Computed values

TaNbS2Se2 (P3m1), Br substituting for Se (site 1 of 4), 8.33% Br by PBEsol (remark: doubtful) → electronic density of states near the Fermi level (within about 0.4 eV) 0.650 states/eV per atom
Cd3SeTe2 (P3m1) by PBE → cell parameter a 4.585 Å, c-axis length 11.22 Å
half-Heusler ZrCoSb, Pb-on-Sb substitution (Pb_Sb), 1 in 8 by PBE (remark: doubtful) → total spin magnetic moment of the cell 0.362 μ_B, maximum local spin moment 0.032 μ_B
KRbCrF6 (F-43m) by revPBE (remark: doubtful) → electronic density of states near the Fermi level (within about 0.4 eV) 0.425 states/eV per atom, spin polarisation of the electronic states near the Fermi level 100 %